| Formula | Symmetry | System | Theory | Result |
|---|---|---|---|---|
| spinel CdIn$_2$O$_4$ | - | - | DFT (PBEsol) | B$_0$ 136 GPa |
| 2H-WS$_2$ | - | Br$_{\mathrm{S}}$ defect, (0001)-oriented, in-plane biaxial strain of +2.4%, 1 of 16 sites doped | PBE+D3(BJ) | a 3.229 Å; c lattice constant 12.14 Å; average distance from the impurity site to the 3 nearest atoms 2.653 Å; volume change per atom 0.729 % |
| hcp Mg | - | - | DFT (LDA) | near-Fermi-level density of states (DOS, window half-width ≈ 0.4 eV) 0.394 states/eV per atom |
| VPtSi | F$\bar{4}$3m | neutral Va$_{\mathrm{V}}$ defect, supercell of 24 atoms | rev-vdW-DF2 | near-Fermi-level density of states (DOS, window half-width ≈ 0.4 eV) 0.726 states/eV per atom; spin polarization near the Fermi level 43.76 %; net spin magnetic moment per cell 2.787 Bohr magnetons; largest local magnetic moment (spin contribution) 0.488 Bohr magnetons |
| HfZrO$_4$ | P2$_1$/m | (010) surface plane, film 3.6 angstroms in thickness | CHGNet 0.3.0 (machine-learned potential) | surface energy per unit area 0.69 J m-2 |
| L10 NiCu | - | (110) surface plane, film 14.0 angstroms in thickness | DFT (r2SCAN) | theoretical VBM–CBM gap 0.00 eV |
| K$_4$CdAsP | R3m | - | B3PW91 | theoretical VBM–CBM gap 1.82 eV |
| alpha-VSO5 | P4/n | neutral O vacancy (1-fold site), 28-atom cell | hybrid DFT (HSE06) | theoretical ε(lowest unoccupied) − ε(highest occupied) 2.117 eV; net spin magnetic moment per cell 6 Bohr magnetons; largest local magnetic moment (spin contribution) 2.106 Bohr magnetons |
| PtCoOSe | R3m | (11-20) surface, 6.1 Å film | DFT (PBEsol) | ionization potential 5.00 eV |
| 4H-SnS$_2$ | - | two-dimensional structure, 3-layer stack | r2SCAN+D3(BJ) | avg. NN distance r$_{NN}$ 2.569 Å; thickness excluding van der Waals radii 14.89 Å; average interlayer spacing 5.981 Å |
| Cd$_2$SSe | P3m1 | - | PET-OMAD-S+D3(BJ) (machine-learned potential) | formation energy -0.57 eV atom⁻¹ |
| Zr$_2$Rh | I4/mcm | Fe$_{\mathrm{Rh}}$ defect, 1 out of 8 | PET-OMat-S (machine-learned potential) | energy of substitution 1.18 eV |
| Sn$_3$GeTe$_4$Se$_4$ | - | two-dimensional structure | DFT (LDA) | theoretical VBM–CBM gap 0.00 eV |
| L12 MnPt$_3$ | Pm$\bar{3}$m | (111) surface plane, film 6.7 angstroms in thickness | DFT (PBEsol) | near-Fermi-level density of states (DOS, window half-width ≈ 0.2 eV) 1.115 states/eV per atom; spin polarization near the Fermi level 1.65 %; largest local magnetic moment (spin contribution) 3.939 Bohr magnetons |
| Pt$_2$Si$_3$ | P6$_3$/mmc | (11$\bar{2}$0) surface plane, film 3.9 angstroms in thickness | DFT (PBE) | avg. NN distance r$_{NN}$ 2.373 Å; geometric slab thickness excluding atomic radii 2.020 Å; minimum atomic pair distance r$_{min}$ 2.365 Å |
| NbMoSe$_2$Te$_2$ | P$\bar{6}$m2 | - | PBE+D3(BJ) | a 3.394 Å; c lattice constant 13.40 Å |